DFT results

- Mo2Ti in P-3m1, (0001) face, 8.3 Å thick layer: HSE03 work function 3.71 eV
- CrAs2 in C2/m, (110) surface, 8.8 Å film: DFT-r2SCAN (remark: doubtful) work function 4.80 eV
- PtRh4Ti5 in P4/mmm, (110) face, 4.1 Å thick layer: DFT (LDA) work function 3.99 eV
- Mg3Ca4 in R-3, (10-10) face, 8.6 Å thick layer: DFT (LDA) work function 2.05 eV
- Mg4Ag5Zn in P4/mmm, (110) surface, 9.2 Å film: HSE12 work function 4.12 eV
- Pd2Ta, (001) surface slab, thickness ≈ 12 Å, Ag substituted for the outermost Pd: TM work function 4.47 eV
- TiNb2Mo4Al in R-3m, (10-10) surface, 3.9 Å film: DFT-r2SCAN work function 3.87 eV
- CrPt5 in P4/mmm, (110) surface, 5.7 Å film: DFT-r2SCAN (remark: doubtful) work function 5.32 eV
- V2Pt in I4/mmm, (101) surface, 12.9 Å film: DFT-HSE06 work function 4.46 eV
- La3B2N4 in Immm, (100) surface, 3.6 Å film: DFT-PBEsol work function 2.52 eV
- NiPt2CoFe6 in P4mm, (110) face, 5.8 Å thick layer: DFT-r2SCAN work function 4.80 eV
- RuY2Ca, (110) surface slab, around 10 Å in thickness, indices relative to the ordered structure's axes, outermost Ca exchanged for Ba: DFT (LDA) work function 2.86 eV
- ZnRh2Ir in I-4m2, (100) face, 5.7 Å thick layer: DFT-PBEsol work function 5.11 eV
- Au6Ba2Ge3 in P-62m, (10-10) face, 6.8 Å thick layer: DFT-PBEsol work function 3.12 eV
- GaPtCa in P-6m2, (11-20) face, 8.6 Å thick layer: DFT-r2SCAN work function 3.72 eV
- CuZr2Ge4 in Cmcm, (001) face, 5.6 Å thick layer: DFT-PBEsol work function 4.14 eV